First-principles data

Formula, Space group, Case, Functional, Remark, Result
hexagonal magnesium diboride, -, -, RPBE, −1.16 eV and −0.45 eV on other faces, E_ads(H) from RPBE -0.85 eV
SnGe2O6, No. 15, hydrogen in an interstitial position, "r2SCAN, against HSE06's band edges", -, defect formation energy of the +1 hydrogen interstitial at the valence band edge with respect to gaseous H2 -2.56 eV
Cr4AlS8, No. 216, -, HSE06 hybrid DFT, -, computed E_gap 0.0 eV
cupromolybdite (Mo2Cu3O9), -, -, r2SCAN+U, -, computed E_gap 2.1 eV
Co16ReTi7Ge8, No. 225, -, r2SCAN meta-GGA, -, K_0 204 GPa
Sm3BiO6, Ia-3, -, r2SCAN meta-GGA, -, Wulff-shape surface energy Σγ_hkl A_hkl/ΣA_hkl 0.77 J/m2; area fraction of the dominant facet family in the Wulff shape 100 %; Wulff shape flatness 1; crystal elongation from the Wulff construction 1; particle sphericity from the Wulff construction 0.85; 5 nm particle formation energy -2.987 eV/atom
In4PtSr(112) slab, No. 63, -, r2SCAN meta-GGA, "on (112), next to In and Sr", energy barrier for dissociating gaseous N2 on the surface (r²SCAN) 2.70 eV
La3Ni4Si4, Immm, compare: mixture, PBEsol against the same mixture relaxed again, -, PBEsol energy relative to the mixture of competing phases 6 meV/atom
Mg5Te4Se, P3m1, -, r2SCAN+rVV10, -, ρ 3.71 g/cm3; signed distance to the hull of all other phases (positive above) 19 meV/atom; cohesive energy 3.28 eV/atom
ordered Mg0.5Zn0.5S, No. 115, oxygen in an interstitial position, "the study of a defect (r2SCAN, against HSE06's band edges)", -, "formation energy of the defect with the Fermi level at mid-gap, under growth conditions that favour it 1.85 eV; energy to form the interstitial from its elemental reservoir at a mid-gap Fermi level -0.74 eV"
YB(01-18) slab, No. 166, -, r2SCAN+rVV10, -, E_surf 1.3 J/m2
Ti3La4O12(11-23) slab, No. 148, -, r2SCAN meta-GGA, -, E_surf 1.2 J/m2
Sc2Ba3O5F2, No. 139, -, r2SCAN meta-GGA, -, net magnetic moment μ 0.0 Bohr magnetons per atom
Ga5Mg(11-21) slab, No. 191, -, r2SCAN+rVV10, -, E_surf 0.2 J/m2
SnCuAgTe3, No. 11, -, r2SCAN+rVV10, -, G-modulus 12 GPa; E 32 GPa
BiGdSrBaO6, No. 2, -, r2SCAN meta-GGA, the magnetic order is undecided, largest atomic magnetic moment 6.83 μB; volume magnetization μ_0M 0.00 T; energetic preference for ferromagnetism over the lowest-lying alternative ordering 0.0 meV per magnetic atom
AuGdTe2, No. 113, -, r2SCAN+rVV10, -, crystal elongation from the Wulff construction 1; Wulff shape flatness 1.21; area fraction of the dominant facet family in the Wulff shape 32 %; Wulff-shape surface energy Σγ_hkl A_hkl/ΣA_hkl 0.53 J/m2; 5 nm particle formation energy -0.868 eV/atom; particle sphericity from the Wulff construction 0.94
NaSmO2, R-3m, -, r2SCAN meta-GGA, -, K_0 83 GPa
ordered Zr0.75Ti0.25As, No. 156, -, r2SCAN meta-GGA, -, net magnetic moment μ 0.0 Bohr magnetons per atom
ordered ZnSn0.5Si0.5As2, No. 82, -, r2SCAN meta-GGA, -, ΔH_f -0.3 eV/atom
Zn3N2, Ia-3, -, r2SCANh, -, atomic volume 11 Å^3/atom
Ta5C4, No. 87, spin-unpolarized, r2SCAN meta-GGA, -, ΔH_f -0.7 eV/atom
W3HfCs2O12, No. 166, -, DD-RSH-CAM with spin-orbit coupling, -, computed DD-RSH-CAM minimum direct gap minus fundamental gap 0.27 eV
Sr2CaUO6, P21/c, (010) surface, r2SCAN meta-GGA, -, E_surf 1.1 J/m2
CdCsP, No. 129, start: r²SCAN, GW (G₀W₀@r2SCAN), -, computed E_gap 1.2 eV
Fe3Pt4Al, P4/mmm, -, r2SCAN meta-GGA, -, G-modulus 88 GPa; E 231 GPa
Pd4Ti3, No. 139, carbon in an interstitial position, r2SCAN meta-GGA, -, binding energy (BE) of one additional C atom 0.43 eV; partial atomic volume of a single added C atom 8.0 Å³; ΔM_tot of the cell on adding one C atom 0.00 μB
Sr24Sb7B8O24As, No. 164, -, r2SCANh, -, computed E_g^SOC 2.91 eV; ρ 4.35 g/cm3; signed distance to the hull of all other phases (positive above) 1 meV/atom
hexagonal perovskite Ta4Ba5O15, -, -, DFT-LDA, -, net magnetic moment μ 0.0 Bohr magnetons per atom
ordered CdTe0.2S0.8, No. 160, -, r2SCAN+rVV10, -, net magnetic moment μ 0.0 Bohr magnetons per atom
Pb3Sc2Na3, No. 193, -, r2SCAN meta-GGA, -, K_0 36 GPa
LaIr4B4, P42/n, -, r2SCAN meta-GGA, -, G-modulus 92 GPa; E 245 GPa